{"compound": "Cu7Pd2", "space_group": "P-31m, No. 162", "method": "MEAM (force field)", "Voigt–Reuss–Hill shear modulus [GPa]": 47.19, "E_Hill [GPa]": 128.5, "single-crystal elastic constant C11 [GPa]": 232.4, "single-crystal elastic constant C12 [GPa]": 123.4, "single-crystal elastic constant C13 [GPa]": 109.2, "single-crystal elastic constant C33 [GPa]": 247.1}
{"compound": "NiCu8Ga6", "space_group": "R-3", "method": "PET-OMat-S (machine-learned potential)", "Voigt–Reuss–Hill shear modulus [GPa]": 24.30, "E_Hill [GPa]": 67.38, "single-crystal elastic constant C11 [GPa]": 131.7, "single-crystal elastic constant C12 [GPa]": 78.69, "single-crystal elastic constant C13 [GPa]": 68.30, "single-crystal elastic constant C33 [GPa]": 207.1}
{"compound": "NaCdAs", "space_group": "F-43m", "method": "r2SCAN", "Voigt–Reuss–Hill shear modulus [GPa]": 26.63, "E_Hill [GPa]": 66.82, "single-crystal elastic constant C11 [GPa]": 83.22, "single-crystal elastic constant C12 [GPa]": 26.41, "single-crystal elastic constant C44 [GPa]": 25.51, "Poisson's ratio from the Hill-averaged bulk and shear moduli": 0.254}
{"compound": "BiScSb2Se6", "space_group": "Cm, No. 8", "method": "MACE-MPA-0+D3(BJ) (machine-learned potential)", "Voigt–Reuss–Hill shear modulus [GPa]": 18.28, "E_Hill [GPa]": 46.72, "Poisson's ratio from the Hill-averaged bulk and shear moduli": 0.278}
{"compound": "Y3NiTe", "space_group": "P21/m", "method": "MACE-MPA-0 (machine-learned potential)", "Voigt–Reuss–Hill shear modulus [GPa]": 24.65, "E_Hill [GPa]": 63.79, "highest Γ-point phonon frequency of the simulation cell [cm⁻¹]": 173.5, "Poisson's ratio from the Hill-averaged bulk and shear moduli": 0.294, "polycrystalline longitudinal sound velocity [km s⁻¹]": 3.831, "vt (polycrystal) [km s⁻¹]": 2.071}
{"compound": "ZnAgPd2", "space_group": "P4/mmm, No. 123", "method": "MACE-MPA-0 (machine-learned potential)", "Voigt–Reuss–Hill shear modulus [GPa]": 43.60, "E_Hill [GPa]": 116.7, "single-crystal elastic constant C11 [GPa]": 169.7, "single-crystal elastic constant C12 [GPa]": 80.78, "single-crystal elastic constant C13 [GPa]": 109.4, "single-crystal elastic constant C33 [GPa]": 141.2}
{"compound": "PtV8", "space_group": "I4/mmm, No. 139", "method": "PET-OMat-S (machine-learned potential)", "Voigt–Reuss–Hill shear modulus [GPa]": 56.18, "E_Hill [GPa]": 153.4, "single-crystal elastic constant C11 [GPa]": 291.3, "single-crystal elastic constant C12 [GPa]": 133.1, "single-crystal elastic constant C13 [GPa]": 151.2, "single-crystal elastic constant C33 [GPa]": 260.4}
{"compound": "Al2GaAsSb2", "space_group": "Cm, No. 8", "method": "PET-OMat-S (machine-learned potential)", "Voigt–Reuss–Hill shear modulus [GPa]": 31.44, "E_Hill [GPa]": 78.46, "Poisson's ratio from the Hill-averaged bulk and shear moduli": 0.248, "calculated Vickers hardness (empirical relation) [GPa]": 4.747, "polycrystalline longitudinal sound velocity [km s⁻¹]": 4.616, "vt (polycrystal) [km s⁻¹]": 2.673}